DFT results

[harmonic transition-state theory on RPBE//rev-vdW-DF2] reaction AlH(CH3)2* → AlH(CH3)* + CH3* on Al-terminated θ-CuAl2(001) precovered with 3.8 (Cp) per nm², 1.83 nm² cell (remark: the barrier may be far too high, as the path may not begin at the reactant's lowest pose; the saddle has no imaginary mode on a rigid slab; the surface itself rearranges; the layer rearranges into a higher form than its reference, and a lower one may exist; the search may have missed a lower arrangement of the layer): log10 of the reaction probability per collision from the gas (300 °C, if the layer doesn't block it) = -23.8
[harmonic transition-state theory on RPBE//rev-vdW-DF2] conversion of one adsorbed H2O2 to 2 adsorbed OH species on the rhodium (111) surface precovered by CO at an areal density of 9.9 per nm², 1.01 nm² cell (remark: any barrier to entering the layer is left out): log10 of the reaction probability per collision from the gas (300 °C, if the layer doesn't block it) = -10.5
[harmonic transition-state theory on RPBE//rev-vdW-DF2] chd(ads) → cyclo[CH2CHCHCHCHCH](ads) + H(ads) on Br-precovered Mo(110) (5.3 Br per nm²), 1.12 nm² cell, chd: 1,3-cyclohexadiene (remark: the layer rearranges into a higher form than its reference, and a lower one may exist; any barrier to entering the layer is left out; may be too fast, as any rise to the separated fragments isn't counted): log10 of the reaction probability per collision from the gas (300 °C, if the layer doesn't block it) = -13.4
[harmonic transition-state theory on rev-vdW-DF2] Ru(CO)5* → Ru(CO)4* + CO* on Al-terminated RuAl(100) with 6.2 CO nm⁻² preadsorbed, 1.61 nm² cell (remark: this method missed its lab check on clean surfaces' barriers; any barrier to entering the layer is left out; may be too fast, as any rise to the separated fragments isn't counted): log10 of the reaction probability per collision from the gas (300 °C, if the layer doesn't block it) = 0.0
[harmonic transition-state theory on r2SCAN+rVV10//rev-vdW-DF2] reaction Al(C2H5)3* → Al(C2H5)2* + C2H5* on Al/Rh-terminated RhAl(110) precovered with 3.0 PF3 per nm², 1.01 nm² cell (remark: the same calculation in rev-vdW-DF2 missed its lab check on clean surfaces' barriers; the layer rearranges into a higher form than its reference, and a lower one may exist; may be too fast, as any rise to the separated fragments isn't counted): log10 of the reaction probability per collision from the gas (300 °C, if the layer doesn't block it) = 0.0
[harmonic transition-state theory on rev-vdW-DF2] surface step Ru(acac)2(CO)2* → Ru(acac)2(CO)* + CO* on a slab of Ru(0001) carrying 12.6 preadsorbed Si atoms per nm², 1.59 nm² cell, acac: acetylacetonate (remark: this method missed its lab check on clean surfaces' barriers; the layer has a lower arrangement that the search missed; the search may have missed a lower arrangement of the layer; DFT didn't follow the whole path; may be too fast, as any rise to the separated fragments isn't counted): log10 of the reaction probability per collision from the gas (300 °C) = -7.0
[harmonic transition-state theory on r2SCAN+rVV10//rev-vdW-DF2] surface reaction Ir(hfac)(CO)2* -> Ir(CF3C(O)CC(CF3)O)(CO)2* + H* over the (111) facet of Ir precovered with 23.0 B per nm², 1.61 nm² cell, hfac: hexafluoroacetylacetonate (remark: the same calculation in rev-vdW-DF2 missed its lab check on clean surfaces' barriers; the layer has a lower arrangement that the search missed; the surface itself rearranges; the layer rearranges into a higher form than its reference, and a lower one may exist; the search may have missed a lower arrangement of the layer; may be too fast, as any rise to the separated fragments isn't counted): log10 of the reaction probability per collision from the gas (300 °C) = 0.0
[harmonic transition-state theory on rev-vdW-DF2] WOF4* dissociation into WF4* and O* on the Si-terminated (112) surface of tetragonal WSi2 with 6.4 preadsorbed Cl atoms per nm², 1.24 nm² cell (remark: this method missed its lab check on clean surfaces' barriers; the layer has a lower arrangement that the search missed; the saddle has no imaginary mode on a rigid slab; the surface itself rearranges; may include a further rebuilding of the surface; may be too fast, as any rise to the separated fragments isn't counted): log10 of the reaction probability per collision from the gas (300 °C, if the layer doesn't block it) = -17.3
[harmonic transition-state theory on optB88-vdW//rev-vdW-DF2] reaction H2* → 2 H* on Si-terminated C54-TiSi2(111) precovered with 17.6 H per nm², 1.36 nm² cell (remark: the same calculation in rev-vdW-DF2 missed its lab check on clean surfaces' barriers; the layer has a lower arrangement that the search missed; the barrier may be too high, as the path starts above the reactants' lowest state; the surface itself rearranges; the layer rearranges into a higher form than its reference, and a lower one may exist; the search may have missed a lower arrangement of the layer; may include a further rebuilding of the surface; DFT didn't follow the whole path): log10 of the reaction probability per collision from the gas (300 °C, if the layer doesn't block it) = -5.5
[harmonic transition-state theory on rev-vdW-DF2] reaction SiH3N(CH3)2* → SiH2N(CH3)2* + H* on Si-terminated MnP-type RhSi(011) (axes b < a < c) precovered with 3.8 CH2CHCH2 per nm², 1.58 nm² cell (remark: this method missed its lab check on clean surfaces' barriers; the layer has a lower arrangement that the search missed; the layer rearranges into a higher form than its reference, and a lower one may exist; any barrier to entering the layer is left out; may be too fast, as any rise to the separated fragments isn't counted): log10 of the reaction probability per collision from the gas (300 °C, if the layer doesn't block it) = -1.0
[harmonic transition-state theory on RPBE//rev-vdW-DF2] the reaction Ni(CH2CHCH2)2* → Ni(CH2CHCH2)* + CH2CHCH2* on Ni-terminated δ-Ni2Si(100) (axes b < a < c) precovered with 2.9 CH2CHCH2 per nm², 1.05 nm² cell (remark: the saddle has no imaginary mode on a rigid slab; may be too fast, as any rise to the separated fragments isn't counted): log10 of the reaction probability per collision from the gas (300 °C, if the layer doesn't block it) = -26.0
[harmonic transition-state theory on RPBE//rev-vdW-DF2] the reaction Mo(PF3)6* → Mo(PF3)5* + PF3* on Si-terminated hexagonal MoSi2(10-11): log10 of the reaction probability per collision from the gas (300 °C) = -20.5
[harmonic transition-state theory on r2SCAN+rVV10//rev-vdW-DF2] reaction Co(Me-amd)2* → Co(Me-amd)* + Me-amd* on Co/Si-terminated CoSi(100) precovered with 6.4 Cl per nm², 1.56 nm² cell, Me-amd: N,N'-dimethylacetamidinate (remark: the same calculation in rev-vdW-DF2 missed its lab check on clean surfaces' barriers; the barrier may be far too high, as the path may not begin at the reactant's lowest pose; no saddle, and the path may rise further; the slab's lower magnetic state isn't used; may be too fast, as any rise to the separated fragments isn't counted; may be bound too weakly, as this method favours another spin; DFT didn't follow the whole path): log10 of the reaction probability per collision from the gas (300 °C, if the layer doesn't block it) = 0.0
[harmonic transition-state theory on r2SCAN+rVV10//rev-vdW-DF2] reaction H2O* → OH* + H* on Ru/Si-terminated CsCl-type RuSi(110) precovered with 13.4 O per nm², 0.97 nm² cell (remark: the same calculation in rev-vdW-DF2 missed its lab check on clean surfaces' barriers; the layer has a lower arrangement that the search missed; the surface itself rearranges; the layer rearranges into a higher form than its reference, and a lower one may exist; may include a further rebuilding of the surface; any barrier to entering the layer is left out): log10 of the reaction probability per collision from the gas (300 °C, if the layer doesn't block it) = -2.9
[harmonic transition-state theory on RPBE//rev-vdW-DF2] surface reaction AlCl3(ads) → AlCl2(ads) + Cl(ads) on Al/Sc-terminated Al3Sc(111) with 10.3 Sc adatoms per nm², 1.16 nm² cell (remark: the surface itself rearranges; the program warned about an electronic state; may be too fast, as any rise to the separated fragments isn't counted): log10 of the reaction probability per collision from the gas (300 °C) = 0.0
[harmonic transition-state theory on r2SCAN+rVV10//rev-vdW-DF2] reaction Ni(CH2CHCH2)(Cp)* → Ni(Cp)* + CH2CHCH2* on Al/Ni-terminated NiAl(110) precovered with 22.4 Ni per nm², 0.94 nm² cell (remark: the same calculation in rev-vdW-DF2 missed its lab check on clean surfaces' barriers; the surface itself rearranges; may include the slab's own magnetism; the layer rearranges into a higher form than its reference, and a lower one may exist; only an estimate, as no saddle converged; may be too fast, as any rise to the separated fragments isn't counted): log10 of the reaction probability per collision from the gas (300 °C) = 0.0